DFT results

When Hg2Bi (Fd-3m, #227) is calculated with PET-OMat-S (machine-learned potential) (remark: without LO-TO splitting), the maximum zone-center phonon frequency (no LO-TO splitting) is 129 cm-1.
When PdPt2Ni (Pmmm, #47) is calculated with PBE, the V/N is 14 A^3/atom.
When L10 NiFe is calculated with SevenNet-l3i5 (machine-learned potential) (remark: without LO-TO splitting), the maximum zone-center phonon frequency (no LO-TO splitting) is 236 cm-1.
When CsAgF2 (P4/mmm) is calculated with PBE+D3 (remark: without LO-TO splitting), the maximum zone-center phonon frequency (no LO-TO splitting) is 268 cm-1.
We ran PET-OMat-S (machine-learned potential) on RbGaCuN2 (P-4m2, #115) and found that its V/N is 18 A^3/atom.
When BaSiO3 (Amm2, #38) (biaxial ε∥ = +2%, (001) plane) is calculated with rigid-ion Morse (force field), the ΔE vs. the undeformed cell is 8.091 meV atom⁻¹ and the half-trace of the in-plane stress tensor (compression negative) is 4.676 GPa.
We ran LDA on ZnGaAlS4 (I-4, #82) and found that its computed minimum direct band gap is 2.786 eV.
When Fe3Co2Ni7 (P-4m2) is calculated with r2SCAN, the density of electronic states g(E) within roughly 0.4 eV on either side of the Fermi level is 0.518 states/eV per atom, the degree of spin polarisation around EF is -47.54 % and the largest local magnetic moment (spin contribution) is 3.072 μB.
We ran PET-OMat-S (machine-learned potential) on Ni4HCl (P2/m, #10) and found that its K0 is 92 GPa.
When HfVN2 (P-6m2, #187) is calculated with SevenNet-l3i5 (machine-learned potential) (remark: without LO-TO splitting), the maximum zone-center phonon frequency (no LO-TO splitting) is 802 cm-1.
When ordered GaSe0.25S0.75 (P3m1, #156) is calculated with LDA, the hole effective mass (harmonic mean over directions) is 0.309 m_e.
When YScN2 (P3m1, #156) (biaxial ε∥ = +2%, (0001) plane) is calculated with PET-MAD-S 1.6 (machine-learned potential), the ΔE vs. the undeformed cell is 11.91 meV atom⁻¹ and the half-trace of the in-plane stress tensor (compression negative) is 7.114 GPa.
We ran PBEsol on Ti4Ru5Ni (P4/mmm) (-1.5% biaxial strain in the (110) plane) and found that its a is 3.049 Å, its unit cell dimension c is 14.52 Å, its calculated density is 9.296 g cm⁻³, its average nearest-neighbor distance ⟨dNN⟩ is 2.555 Å, its shortest bond length from Ru to its first coordination sphere is 2.507 Å and its longest Ru–neighbour distance in the first coordination sphere is 3.049 Å.
We ran WC on Ga2AlAs3 (I-4m2, #119) and found that its computed minimum direct band gap is 0.826 eV.
We ran HSE03 on ordered In0.75Al0.25P (I-42m, #121) (remark: doubtful: it includes the strain energy of another functional's geometry) and found that its energy relative to the ordered P-4m2 structure is -6.956 meV atom⁻¹.
We ran GW (G₀W₀@LDA) on SnSiO4 (Cmmm) (on the lattice of TiSiO4) and found that its computed minimum direct band gap is 5.600 eV.